DFT (r2SCAN) run on Li3Zn2Be2Al3S10 (P2_1) finished: enthalpy of formation = -1.31 eV per atom